FeCoPd2 in Fm-3m by PW91 => density of states N(E) averaged over approximately EF ± 0.2 eV 1.506 states/eV per atom, average vF 2.255 10⁵ m/s, spin polarization ratio near the Fermi energy -85.95 %, maximum site-projected spin moment 3.006 μB
GaNbS2Se2 in P2/m by GGA-PBEsol => density of states N(E) averaged over approximately EF ± 0.2 eV 0.292 states/eV per atom
fluorite-type lutetium dihydride in Fm-3m by WC => density of states N(E) averaged over approximately EF ± 0.2 eV 0.193 states/eV per atom, average vF 7.164 10⁵ m/s
Pt3Hg3Ga2 in Pm by GGA-PBEsol => density of states N(E) averaged over approximately EF ± 0.2 eV 0.373 states/eV per atom
ZrTaTi2Si4 in Pmm2 by GGA-PBEsol => density of states N(E) averaged over approximately EF ± 0.2 eV 0.574 states/eV per atom
SrTiSn2Si2 in Amm2 by LDA (VWN) => density of states N(E) averaged over approximately EF ± 0.2 eV 0.708 states/eV per atom
Ta2Nb2Si3Ge in Pm, +1.5% biaxial strain in the (001) plane by LDA => density of states N(E) averaged over approximately EF ± 0.2 eV 0.459 states/eV per atom
ordered TiGa0.5Al0.5 in P4/mmm, +2.25% biaxial strain in the (001) plane, other dimensions held by r²SCAN => density of states N(E) averaged over approximately EF ± 0.2 eV 0.752 states/eV per atom, total energy per atom referenced to zero strain 12.36 meV per atom, mean in-plane stress (negative in compression) 5.877 GPa